DFT results

1. MnFePt₆ (P4/mmm), using the MnFeNi₆ cell parameters: PBE (remark: doubtful) net magnetic moment μ 0.91 μB/atom
2. diamond (C), at 2 gigapascals: GW (G0W0@PBE) calculated lowest direct band-gap energy E_dir 7.378 eV; vs observed: C (diamond, Fd-3m) at ambient pressure: smallest direct gap 7.3 eV (Γ25'v to Γ15c)
3. KLi4NbO5 (P-1), +3% biaxial strain in the (001) plane: PBEsol (remark: doubtful) harmonic mean of the directional hole effective masses 3.008 m0
4. BaPd₂Bi₂ (P4/mmm): PET-OMat-S (machine-learned potential) (remark: without LO-TO splitting) maximum zone-center phonon frequency (no LO-TO splitting) 153 cm^-1